compound, symmetry, system, functional, remark, result
Rh3ReAs4, Pm, -, DFT (PBEsol), -, DOS near EF (about ±0.4 eV) 0.467 states/eV per atom
ordered GaP0.25Sb0.75, "R3m, #160", "Si_Sb (site 2 of 3), substitution level 1/12", r2SCAN meta-GGA, -, DOS near EF (about ±0.4 eV) 0.132 states/eV per atom
Mg4La2RhAg, Amm2, -, r2SCAN meta-GGA, -, DOS near EF (about ±0.4 eV) 0.568 states/eV per atom
Ag2 Au9 Pd1, "P4/mmm, #123", "neutral V_Au (site 3 of 4), 24 atoms/cell", DFT-LDA, -, DOS near EF (about ±0.4 eV) 0.294 states/eV per atom
In1 Pd2 Si1 Sr1, "P4/nmm, #129", -, LAK, -, DOS near EF (about ±0.4 eV) 0.509 states/eV per atom
Mo2 Nb1 Pt8 V1, "Fmmm, #69", -, r2SCAN meta-GGA, -, DOS near EF (about ±0.4 eV) 0.602 states/eV per atom; formation energy referenced to the Pmmm phases of NbMoPt4 and VMoPt4 -1.545 meV atom⁻¹
Al1 C4 Ru1 Ti6, "P-6m2, #187", "Si_Al, substitution level 1/4", HSE06 hybrid DFT, -, DOS near EF (about ±0.4 eV) 0.284 states/eV per atom
Hf1 S2 Sn1 Te2, "P-3m1, #164", "neutral Sn_Hf, 24 atoms/cell", r2SCAN meta-GGA, -, DOS near EF (about ±0.4 eV) 0.216 states/eV per atom
Mn1 P1 Rh1, "P31m, #157", "Ru_Rh, substitution level 1/9", DFT (PBEsol), -, DOS near EF (about ±0.4 eV) 0.574 states/eV per atom; spin polarisation in the vicinity of the Fermi level -41.02 %; cell spin magnetic moment 28.32 μ_B; largest local spin magnetic moment μ_spin 3.192 μ_B
Ca3 S8 Sc3 Zn1, "R-3m, #166", "Te_S (6-fold site), substitution level 1/16", HSE12, -, DOS near EF (about ±0.4 eV) 0.191 states/eV per atom
Mg15 Y1, "P-6m2, #187", "In_Mg (site 5 of 5), substitution level 1/30", HSE06 hybrid DFT, -, DOS near EF (about ±0.4 eV) 0.400 states/eV per atom
Co4 Fe3, "I4/mmm, #139", "neutral V_Co (14-fold site), 35 atoms/cell", r2SCAN+rVV10, -, DOS near EF (about ±0.4 eV) 0.394 states/eV per atom; spin polarisation in the vicinity of the Fermi level -34.42 %; cell spin magnetic moment 78.38 μ_B; largest local spin magnetic moment μ_spin 3.098 μ_B
Ag3 Au12 Pd1, "P4/mmm, #123", "neutral V_Au (site 5 of 5), 32 atoms/cell", r2SCAN+SOC, -, DOS near EF (about ±0.4 eV) 0.302 states/eV per atom
A15 V3Ir, -, "Au_Ir, substitution level 1/8", MS1, -, DOS near EF (about ±0.4 eV) 0.772 states/eV per atom
YCoSb2, P4/nmm, -, HSE03, -, DOS near EF (about ±0.4 eV) 0.412 states/eV per atom; spin polarisation in the vicinity of the Fermi level -39.78 %; largest local spin magnetic moment μ_spin 1.743 μ_B
Bi1 In1 Mg14, "P-6m2, #187", "Ca_Mg (next to 1 Bi, 1 In and 10 Mg), substitution level 1/42", AM05, -, DOS near EF (about ±0.4 eV) 0.437 states/eV per atom
Sn4AsTe7, P-3m1, "S substituting for Te (site 4 of 4), 1 in 21", rVV10, -, DOS near EF (about ±0.4 eV) 0.493 states/eV per atom
Gd1 La1 O2, "R-3m, #166", -, rMS-RPBEl, -, DOS near EF (about ±0.4 eV) 0.394 states/eV per atom; spin polarisation in the vicinity of the Fermi level -2.93 %; largest local spin magnetic moment μ_spin 6.782 μ_B
Te4 Ti5, "I4/m, #87", "Cl_Te, substitution level 1/12", BEEF-vdW, -, DOS near EF (about ±0.4 eV) 0.879 states/eV per atom
Co1 Pd1 Rh2 Sc4, "R-3m, #166", -, r2SCAN meta-GGA, "doubtful: a missing or small moment may come from starting with too little spin, or none", DOS near EF (about ±0.4 eV) 0.559 states/eV per atom
Hf4 Mo3 Nb4 Ta1, "I4mm, #107", -, DFT (PBEsol), -, DOS near EF (about ±0.4 eV) 1.231 states/eV per atom; formation energy referenced to the P4/nmm phases of HfTaNb and HfMoNb 9.368 meV atom⁻¹
hafnium, "Im-3m, #229", -, DFT (PBEsol), -, DOS near EF (about ±0.4 eV) 1.828 states/eV per atom; C11 81.42 GPa; C12 120.2 GPa; C44 54.29 GPa
Al1 Pd1 Pt6, "P4/mmm, #123", "neutral Pt_Al, 32 atoms/cell", DFT (PBEsol), -, DOS near EF (about ±0.4 eV) 1.037 states/eV per atom
Ag1 Au12 Zn3, "P4/mmm, #123", "neutral Zn_Au (site 5 of 5), 32 atoms/cell", r2SCAN meta-GGA, -, DOS near EF (about ±0.4 eV) 0.279 states/eV per atom
Al1 Fe4 Hf1, "F-43m, #216", "W_Hf, substitution level 1/4", DFT-LDA, -, DOS near EF (about ±0.4 eV) 0.944 states/eV per atom; spin polarisation in the vicinity of the Fermi level -5.81 %; cell spin magnetic moment 23.85 μ_B; largest local spin magnetic moment μ_spin 1.659 μ_B
Fe2 Ir5 Rh5, "P-1, #2", "neutral Ir_Rh (next to 2 Fe, 8 Ir and 2 Rh), 36 atoms/cell", DFT (PBEsol), not the ground state, DOS near EF (about ±0.4 eV) 1.143 states/eV per atom; spin polarisation in the vicinity of the Fermi level 4.46 %; cell spin magnetic moment 12.84 μ_B; largest local spin magnetic moment μ_spin 2.418 μ_B
ordered Nb2Se1.5S1.5, "Pm, #6", -, HSE06 hybrid DFT, -, DOS near EF (about ±0.4 eV) 0.325 states/eV per atom
Bi2 Ga2 Sn1, "I4/mmm, #139", "In_Sn, substitution level 1/5", HSE06 hybrid DFT, -, DOS near EF (about ±0.4 eV) 0.483 states/eV per atom
TiAl2, I41/amd, "Sn substituting for Ti, 1 in 8", HSE06 hybrid DFT, -, DOS near EF (about ±0.4 eV) 0.381 states/eV per atom
molybdenum mononitride, "P63/mmc, #194", "Lu_Mo (site 1 of 2), substitution level 1/16", LDA (VWN), -, DOS near EF (about ±0.4 eV) 0.416 states/eV per atom
Nb1 Ru1 Ti1 W1, "Pmmm, #47", "neutral Ti_Nb, 32 atoms/cell", r2SCAN meta-GGA, -, DOS near EF (about ±0.4 eV) 0.619 states/eV per atom
C3 Nb4 Ta1 V1, "P1, #1", -, HSE06 hybrid DFT, -, DOS near EF (about ±0.4 eV) 0.295 states/eV per atom